{"compound": "the gas-phase dissociative ionization e⁻ + CuCl(PF3) → CuCl + PF3⁺ + 2 e⁻", "method": "r2SCAN-D4//ωB97X-D3(BJ)", "remark": "not checked against measurements", "thermodynamic threshold energy at 0 K [eV]": 13.00}
{"compound": "sp²-hybridized amorphous BN", "system": "one NH3 molecule, at one cell's bottleneck, in a ring of 8 B and 8 N atoms, centred 1.71 Å from the nearest atom of the undisturbed glass, closest contact H to B 1.95 Å, at the transition state", "method": "r2SCAN+rVV10", "remark": "the glass is a bond-switching model; for the intact gas, which may also react with the glass; a lower path may be missing", "7th highest guest harmonic frequency in the frozen-host approximation [cm^-1]": 650, "8th highest guest harmonic frequency in the frozen-host approximation [cm^-1]": 530, "9th highest guest harmonic frequency in the frozen-host approximation [cm^-1]": 470, "10th highest guest harmonic frequency in the frozen-host approximation [cm^-1]": 400, "11th highest guest harmonic frequency in the frozen-host approximation [cm^-1]": 300}
{"compound": "fluorine interstitial defect in amorphous In-Ga-Zn oxide of metal composition In:Ga:Zn = 1:2:1", "system": "at a site where it rests at charge -1 as a fluoride ion, with F bonded to Ga at 2.11 Å, Zn at 2.12 Å, Ga at 2.34 Å, In at 2.49 Å, Fermi level at the conduction band minimum, against ½F2", "method": "DD-PBE0", "remark": "a learned potential made the glass; not checked against measurements; one site in one model", "energy required to form the defect in charge state -1 [eV]": -3.47}
{"compound": "amorphous indium gallium oxide with an atomic In:Ga ratio of 1:1", "system": "O atom (bonded to 2 In and 1 Ga; 2.71 Å from the defect) at interstitial H (charge -1; as H on metal; nearest metals Ga at 1.6 Å, Ga at 2.5 Å, Ga at 2.5 Å, In at 2.9 Å and Ga at 3.2 Å)", "method": "LAK on r2SCAN geometries", "remark": "such values missed their lab check; a learned potential made the glass; usually not the lowest form at this charge", "¹⁷O quadrupolar coupling constant C_Q [MHz]": 5.31}
{"compound": "slab model of the orthorhombic Pca21 Hf0.5Zr0.5O2 (110) surface (free-standing, 5 cation layers)", "system": "polar axis c, Hf and Zr in alternate planes, bare", "method": "one-shot HSE06 on r2SCAN+rVV10 orbitals and geometries", "remark": "this method missed its lab check; the k-mesh can miss a band edge", "ionization energy from the bulk VBM at the surface with the higher vacuum level [eV]": 7.18, "IE from the bulk valence band edge (lower-E_vac face) [eV]": 6.91}
{"compound": "bare Mo(110)", "system": "Cl atom (bonded to 3 Mo of the surface) of the adsorbed product of the step TiCl4 → TiCl3* + Cl*, coverage 0.89 per nm²", "method": "r2SCAN ΔSCF on r2SCAN+rVV10 geometries", "remark": "not checked against measurements; the product may have lower forms", "Cl 2p3/2 core-level shift (CLS) from Cl bound to Ti in gas-phase TiCl4 after conversion to the vacuum scale by adding the adsorbate-free surface's work function [eV]": -2.01, "initial-state contribution to the Cl 2p3/2 core-level shift relative to Cl bonded to Ti in gas-phase TiCl4, with the work function of the adsorbate-free surface added [eV]": 0.64, "final-state contribution to the Cl 2p3/2 core-level shift relative to Cl bonded to Ti in gas-phase TiCl4, with the work function of the adsorbate-free surface added [eV]": -2.65}
{"compound": "splitting of RhF(g) into atomic rhodium and atomic fluorine", "method": "ωB97M-V//ωB97X-D3(BJ)", "remark": "not checked against measurements; a ground state's spin is unsure; an atom's spin-orbit lowering may be too small", "BDE at 0 K [eV]": 4.23}
{"compound": "N2O/a-InGaZnO4, clean amorphous surface", "system": "coverage 0.86 per nm², intact", "method": "r2SCAN+rVV10", "remark": "one small patch, and a learned potential made the glass", "Bader charge on the adsorbate (net, positive for electron loss) [e]": 0.03, "vacuum-level change caused by the adsorbate [eV]": -0.52}
{"compound": "non-crystalline Al2O3 layer over a non-crystalline SiO2 underlayer", "system": "O atom (bonded to 3 Al at 1.78 to 1.94 Å; 3.5 Å from the defect's centre; 3.7 Å into the amorphous Al2O3 from the interface) at an O vacancy (charge 0; 4.4 Å into the amorphous Al2O3 from the interface) in a stack", "method": "HSE06", "remark": "one small model of the interface; includes a wider rearrangement of the stack; atoms move off their sites", "ground-state intrinsic atomic orbital (IAO) charge on the oxygen atom [e]": -0.89}
{"compound": "NiSi", "space_group": "Pnma", "system": "B on Si's site", "method": "RPBE", "remark": "not checked against measurements", "formation energy above that of the most favorable B site, at the Ni-rich extreme where the formation energy of a native defect falls to zero [eV]": 0.00, "formation energy above that of the most favorable B site, at the Si-rich extreme where the formation energy of a native defect falls to zero [eV]": 1.15, "formation energy relative to the most stable B site, at the midpoint of the chemical potential range [eV]": 0.00}
{"compound": "zinc-blende GaAs", "space_group": "F-43m", "system": "vacancy of As next to a vacancy of Ga, charge -1, spin 1/2, about Cs symmetry, nucleus: As with 4 Ga at 2.45 to 2.46 Å, 6.22 Å from the atom with the most spin", "method": "HSE06", "remark": "this charge is never the stable one", "eQV_zz/h at the ⁷⁵As nucleus [MHz]": -3.16, "nuclear quadrupole coupling asymmetry η": 0.51, "net unpaired spin inside the atomic Voronoi polyhedron [electrons]": 0.015, "s-projected spin magnetization within the atom's PAW sphere [electrons]": 0.002, "p-projected spin magnetization within the atom's PAW sphere [electrons]": 0.007}
{"compound": "amorphous indium zinc oxide with an atomic In:Zn ratio of 1:1", "system": "O atom (bonded to 3 In and 1 Zn at 2.00 to 2.23 Å), defect-free, quenched sample 1", "method": "LAK on r2SCAN geometries", "remark": "such values missed their lab check; a learned potential made the glass", "¹⁷O quadrupolar coupling constant C_Q [MHz]": -1.85}